Computed values

formula	system	theory	remark	S 2p3/2 CLS relative to S coordinated to 2 H in an isolated H$_{2}$S molecule [eV]
bare a-HfO$_{2}$ surface	S atom (in SH; bonded to H, and to Hf of the surface; accepting an H bond from O) of reacted H2S (split into SH (on Hf) and H (on O)), 0.84 nm⁻² coverage	PBEsol ΔSCF on r²SCAN+rVV10 geometries	not checked against measurements; one small patch, and a learned potential made the glass; other products may be lower	-3.22